The reaction HF(g) → HF(surface, split or whole) on HF-adsorbed β-Si3N4(0001) (4.0 HF per nm², starting termination 6.0 F and 6.0 NH per nm²) (surface area of 1.50 nm² per cell) was studied in RPBE//r2SCAN+rVV10 (remark: not checked against measurements; a rebuilt layer, which a real surface needn't reach), where its mean reaction energy (from 2.7 per nm² up to this coverage) equals -0.97 eV.